Simulation summary

## KNa3Cu2As2 in Pm
r2SCAN results
energy above hull (E_hull): 24 meV atom⁻¹
E_coh per atom: 2.64 eV atom⁻¹
ρ_calc: 3.54 g/cm3

## trigonal V2W in P-3m1
r2SCAN results
absolute local spin moment on V including SOC: 0.11 μ_B
total ms (with SOC): 0.23 μB per formula unit

## orthorhombic Ba2PuO3N in Immm
HSE06 results
theoretical band gap Eg: 2.78 eV

## orthorhombic CaYRu2In4 in Amm2
r2SCAN results
theoretical band gap Eg: 0.00 eV

## C8H14N4OS in P-1
r2SCAN+rVV10 results
abs(CQ) for S: 36.5 MHz
S NQR frequency ν_NQR (highest line): 20.5 MHz

## MgZrZn11 in C2/m
r2SCAN results
elastic stiffness C46: -0.5 GPa

## C12H16N2O5 in P-1
r2SCAN+rVV10 results
effective mass of electrons at an angle of 18° to the crystallographic b axis: 1.8 m₀
electron effective mass at 18° from the normal to the bc plane: 2.6 m₀

## Sc2Pt3Al9 in C2/c
r2SCAN results
theoretical band gap Eg: 0.00 eV

## cubic HfFe4Sn in F-43m
r2SCAN + spin-orbit coupling results
Hf orbital moment for magnetization along the a axis: -0.039 μ_B
Fe orbital moment for magnetization along the a axis: 0.052 μ_B
Sn orbital moment for magnetization along the a axis: 0.004 μ_B

## In2SnBi in P4/mmm
r2SCAN+rVV10 results
interband ε2 at 3 eV: 12
interband ε2 at 5 eV: 1.8

## tetragonal BaIr2Ge2 in I4/mmm
r2SCAN results
reflectance dip wavelength: 400 nm
reflectivity at the dip: 36 %

## rhombohedral Sc4Ru3Al in R-3m
r2SCAN results
formation enthalpy: -0.61 eV atom⁻¹

## tetragonal TiNiRhSn in I-4m2
r2SCAN results
mean Ni spin moment together with the spin it induces in its surroundings: 1.02 μ_B

## tetragonal FePO4 in I-4
r2SCAN+U results
energy above hull (E_hull): 28 meV atom⁻¹
ρ_calc: 2.51 g/cm3
experimental value: FePO4 (α, trigonal, P3121): density = 3.02 g/cm³

## EuAg4In8 in I4/mmm
r2SCAN results
elastic stiffness C11: 84.8 GPa
elastic stiffness C12: 55.1 GPa
elastic stiffness C13: 43.1 GPa
elastic stiffness C33: 87.4 GPa
elastic stiffness C44: 19.1 GPa
elastic stiffness C66: 20.0 GPa

## Ca5AgZn2 in I4/mcm
r2SCAN results
4d-projected electron count per Ag site in the occupied bands: 9.9
silver 4d band centre (filled states only, Fermi level at zero): -4.87 eV
3d-projected electron count per Zn site in the occupied bands: 10
zinc 3d band centre (filled states only, Fermi level at zero): -7.37 eV

## cubic Rb3SbS3 in P2_13
r2SCAN+rVV10 results
Bader volume averaged over Rb sites: 28.8 Å3
Bader volume averaged over Sb sites: 32.3 Å3
Bader volume averaged over S sites: 38.1 Å3

## rhombohedral BiScS2 in R-3m
r2SCAN results
average Bi Bader charge: 0.52 e
average Sc Bader charge: 1.87 e
average S Bader charge: -1.19 e

## tetragonal TbRhSi3 in I4mm
r2SCAN results
average Tb Bader charge: 1.64 e
average Rh Bader charge: -1.74 e
average Si Bader charge: 0.03 e

## CsCuPuS3 in Cmcm
r2SCAN+rVV10 results
abs(CQ) for Cu: 2.69 MHz
Cu NQR frequency ν_NQR (highest line): 1.41 MHz

## rhombohedral Sr2Pd3O8 in R-3m
HSE06 results
theoretical smallest direct band-gap energy Eg,dir: 2.46 eV
theoretical electronic band gap Eg with SOC included: 2.35 eV

## Tl-2212 (Tl2Ba2CaCu2O8)
HSE06 results
theoretical band gap Eg: 0.00 eV

## tetragonal Cs3VOF5 in I4mm
r2SCAN+U results
asymptotic Curie temperature: -0.23 K

## MgCdGe2O6 in C2/c
r2SCAN results
volume per atom: 12.0 A^3/atom